{"compound": "Ta2Mo3", "space_group": "R-3m", "system": "(0001) surface, 13.9 Å film", "method": "r2SCAN+SOC", "electronic density of states near the Fermi level (within about 0.2 eV) [states/eV per atom]": 0.718}
{"compound": "CdGeN2", "space_group": "I-42d", "system": "(110) surface, 5.2 Å film", "method": "r²SCAN", "E_vac − E_VBM [eV]": 5.67}
{"compound": "monoclinic scandium indium aluminum nitride Sc₃InAl₄N₈", "space_group": "Cm, #8", "system": "In(Sc)× (site 3 of 3), 32-atom supercell, referenced to the pure elements", "method": "HSE", "remark": "doubtful: it includes the strain energy of another functional's geometry", "formation energy [eV]": 5.11}
{"compound": "hexagonal intermetallic Ba₂Ag₃In₆", "space_group": "P6̄2m, #189", "system": "(101̄0) slab, slab thickness = 14.9 Å", "method": "GGA-PBEsol", "electronic density of states near the Fermi level (within about 0.2 eV) [states/eV per atom]": 0.386}
{"compound": "rhombohedral lanthanum nickel aluminum germanide LaNiAl₄Ge₂", "space_group": "R3̄m, #166", "system": "(101̄0) slab, slab thickness = 5.9 Å", "method": "LDA", "electronic density of states near the Fermi level (within about 0.2 eV) [states/eV per atom]": 0.528}
{"compound": "monoclinic Zn₆S₅Se", "space_group": "C2, #5", "system": "(100) slab, slab thickness = 5.7 Å", "method": "HSE", "theoretical Eg^dir [eV]": 3.341}
{"compound": "monoclinic In₂Si₂O₇", "space_group": "C2/m, #12", "system": "Hf(In), 1-in-6 replacement", "method": "r²SCAN", "remark": "doubtful", "substitution energy [eV]": -3.48}
{"compound": "tetragonal hafnium germanide Hf₂Ge", "space_group": "I4/mcm, #140", "system": "Mg(Ge), 1-in-8 replacement", "method": "GGA-PBEsol", "substitution energy [eV]": 3.25}
{"compound": "tetragonal cesium lead fluoride CsPb₂F₅", "space_group": "I4/mmm, #139", "system": "Oᵢ×, cell size N_atoms = 32", "method": "PBEsol+D3(BJ)", "theoretical largest energy gap near the Fermi level [eV]": 1.979, "theoretical highest occupied to lowest unoccupied eigenvalue gap [eV]": 1.979}
{"compound": "orthorhombic intermetallic Ba₂MgGa₄Al₃", "space_group": "C222, #21", "system": "Ge(Ga) (site 3 of 3), 1-in-12 replacement", "method": "HSE", "substitution energy [eV]": -0.25}
{"compound": "cubic intermetallic FeRhPdZn", "space_group": "F4̄3m, #216", "system": "(110) slab, slab thickness = 6.3 Å", "method": "HSE", "electronic density of states near the Fermi level (within about 0.2 eV) [states/eV per atom]": 0.232, "spin polarisation of the electronic states near the Fermi level [%]": -4.01, "largest local magnetic moment (spin contribution) [μ_B]": 3.727}
{"compound": "tetragonal intermetallic Ti₃WCu₂", "space_group": "P4/mmm, #123", "system": "Pd(Cu), Pd doping level: 25%", "method": "GGA-PBEsol", "electronic density of states near the Fermi level (within about 0.4 eV) [states/eV per atom]": 1.072}
{"compound": "monoclinic AuCuSeS₃", "space_group": "P2₁/m, #11", "system": "(001) slab, slab thickness = 7.6 Å", "method": "HSE03+SOC", "remark": "doubtful: it includes the strain energy of another functional's geometry", "surface energy γ [J/m2]": 0.14}
{"compound": "monoclinic Ti₇MoCN₃", "space_group": "Cm, #8", "system": "V(Ti)× (site 6 of 7), 36-atom supercell, referenced to the pure elements", "method": "LDA", "remark": "doubtful: it includes the strain energy of another functional's geometry", "formation energy [eV]": 4.85}
{"compound": "tetragonal tantalum aluminum germanide Ta₄AlGe", "space_group": "I422, #97", "system": "(100) slab, slab thickness = 6.2 Å", "method": "r2SCAN+D3(BJ)", "electronic density of states near the Fermi level (within about 0.2 eV) [states/eV per atom]": 1.049}
{"compound": "tetragonal KNa₂AsS₄", "space_group": "I4̄2m, #121", "system": "V(As)×, 32-atom supercell, referenced to the pure elements", "method": "SevenNet-l3i5 (machine-learned potential)", "formation energy [eV]": 3.79}